[DSH] B3 BeS: calculated largest energy gap near the Fermi level = 4.636 eV, calculated energy separation between the highest filled and lowest empty states = 4.636 eV; vs measured: band gap = 5.5 eV
[r2SCAN+rVV10] MgC2 (P42/mnm), Mo substituting for Mg, 1 in 16: calculated largest energy gap near the Fermi level = 0.894 eV, calculated energy separation between the highest filled and lowest empty states = 0.771 eV
[HISS] MnNa₂O₄Si (Pc): calculated largest energy gap near the Fermi level = 4.528 eV, calculated energy separation between the highest filled and lowest empty states = 4.528 eV, largest atomic spin magnetic moment = 4.277 μ_B
[HSE06] CdMg₂Se₅Zn₂ (P1), neutral Se monovacancy (V_Se) (next to 4 Mg), 30-atom cell: calculated largest energy gap near the Fermi level = 1.925 eV, calculated energy separation between the highest filled and lowest empty states = 1.925 eV
[PBEsol] Sr2AlNbO6 (Fm-3m), As substituting for O, 1 in 24: calculated largest energy gap near the Fermi level = 1.491 eV, calculated energy separation between the highest filled and lowest empty states = 0.000 eV
[GW (G0W0@HSE06)] FLiO₄SiSr₂ (P2₁/m): calculated largest energy gap near the Fermi level = 7.953 eV, calculated energy separation between the highest filled and lowest empty states = 7.953 eV
[r2SCAN0] alpha-BaCu₂S₂, neutral S monovacancy (V_S) (site 1 of 2), 40-atom cell: calculated largest energy gap near the Fermi level = 3.033 eV, calculated energy separation between the highest filled and lowest empty states = 3.033 eV; vs measured: undoped BaCu2S2 (α, Pnma): band gap = 2.3 eV
[HSE06+D3(BJ)] Bi3SbSTe5 (Cm), neutral Bi vacancy (site 2 of 3), 30-atom cell (remark: doubtful: the moment doesn't fit the electron count, so bands are partly filled on this k-mesh): calculated largest energy gap near the Fermi level = 0.504 eV, calculated energy separation between the highest filled and lowest empty states = 0.000 eV, total spin magnetic moment of the cell = 2 μ_B, largest atomic spin magnetic moment = 0.305 μ_B
[r2SCAN+rVV10] Cd₂Cs₂OSe₂ (C2/m), S-for-Se substitution (S_Se), 1 in 8: calculated largest energy gap near the Fermi level = 2.044 eV, calculated energy separation between the highest filled and lowest empty states = 2.044 eV
[HSE06] CuO₆WZn₂ (P1), neutral O monovacancy (V_O) (site 1 of 6), 30-atom cell (remark: doubtful: the result may owe much to the strain of another method's geometry): calculated largest energy gap near the Fermi level = 0.627 eV, calculated energy separation between the highest filled and lowest empty states = 0.627 eV
[DD-r2SCANH] Sc2SiO5 (I41/amd), neutral Si vacancy, 32-atom cell (remark: doubtful): calculated largest energy gap near the Fermi level = 4.441 eV
[LC-ωPBE] half-Heusler ZrPdGe (F-43m), Hf substituting for Zr, 1 in 8: calculated largest energy gap near the Fermi level = 4.495 eV, calculated energy separation between the highest filled and lowest empty states = 4.495 eV
[B3LYP] BiTe2 (C2/m): calculated largest energy gap near the Fermi level = 1.214 eV, calculated energy separation between the highest filled and lowest empty states = 1.214 eV
[HSE06] Au₂KPSe₄ (I222), Sb-for-P substitution (Sb_P), 1 in 4: calculated largest energy gap near the Fermi level = 1.373 eV, calculated energy separation between the highest filled and lowest empty states = 1.373 eV
[HSE06] Ba3W2O9 (R-3c): calculated largest energy gap near the Fermi level = 5.130 eV, calculated energy separation between the highest filled and lowest empty states = 5.130 eV
[DD-r2SCANH] FSeY (P6₃/mmc): calculated largest energy gap near the Fermi level = 3.275 eV, calculated energy separation between the highest filled and lowest empty states = 3.275 eV